| Formula | Space group | Theory | Result |
|---|---|---|---|
| GdThTe<sub>4</sub> | Imm2, No. 44 | r2SCAN+rVV10 | mean Bader charge on gadolinium atoms 1.69 e; mean Bader charge on thorium atoms 1.95 e; mean Bader charge on tellurium atoms -0.91 e |
| Tl<sub>2</sub>AcReO<sub>6</sub> | C2/m, No. 12 | r2SCAN | mean Bader charge on thallium atoms 0.80 e; mean Bader charge on actinium atoms 2.32 e; mean Bader charge on rhenium atoms 3.12 e; mean Bader charge on oxygen atoms -1.17 e |
| Co(SO<sub>4</sub>)<sub>2</sub> | P1, No. 1 | r2SCAN+U | mean Bader charge on cobalt atoms 1.88 e; mean Bader charge on sulfur atoms 4.10 e; mean Bader charge on oxygen atoms -1.26 e |
| MgPt<sub>2</sub>RhO<sub>6</sub> | Cmmm, No. 65 | r2SCAN | mean Bader charge on magnesium atoms 1.77 e; mean Bader charge on platinum atoms 1.59 e; mean Bader charge on rhodium atoms 1.05 e; mean Bader charge on oxygen atoms -1.00 e |
| MnTaO4 | P2/c | r2SCAN+U | mean Bader charge on manganese atoms 1.91 e; mean Bader charge on tantalum atoms 3.02 e; mean Bader charge on oxygen atoms -1.23 e |
| La2Pt3In4 | Pnma | r2SCAN | mean Bader charge on lanthanum atoms 1.61 e; mean Bader charge on platinum atoms -1.51 e; mean Bader charge on indium atoms 0.32 e |
| SrAu<sub>4</sub>Ge<sub>2</sub> | C2/m, No. 12 | r2SCAN | mean Bader charge on strontium atoms 1.48 e; mean Bader charge on gold atoms -0.48 e; mean Bader charge on germanium atoms 0.21 e |
| C<sub>12</sub>H<sub>9</sub>Br<sub>2</sub>NO<sub>2</sub>S | P-1, No. 2 | r2SCAN+rVV10 | mean Bader charge on carbon atoms 0.00 e; mean Bader charge on hydrogen atoms 0.13 e; mean Bader charge on oxygen atoms -1.39 e; mean Bader charge on nitrogen atoms -1.42 e; mean Bader charge on sulfur atoms 3.15 e; mean Bader charge on bromine atoms -0.07 e |
| La2HfRh4As3 | P-4m2 | r2SCAN | mean Bader charge on lanthanum atoms 1.54 e; mean Bader charge on hafnium atoms 1.52 e; mean Bader charge on rhodium atoms -0.73 e; mean Bader charge on arsenic atoms -0.56 e |
| GdCoOsSi<sub>2</sub> | I-4m2, No. 119 | r2SCAN | mean Bader charge on gadolinium atoms 1.63 e; mean Bader charge on cobalt atoms -0.36 e; mean Bader charge on osmium atoms -2.04 e; mean Bader charge on silicon atoms 0.38 e |
| HgI2Br8 | C2/m | r2SCAN+rVV10 | mean Bader charge on mercury atoms 0.67 e; mean Bader charge on iodine atoms 0.35 e; mean Bader charge on bromine atoms -0.17 e |
| Tl3PaGe2Te6 | C2/m | r2SCAN+rVV10 | mean Bader charge on thallium atoms 0.45 e; mean Bader charge on protactinium atoms 1.85 e; mean Bader charge on germanium atoms 0.51 e; mean Bader charge on tellurium atoms -0.70 e |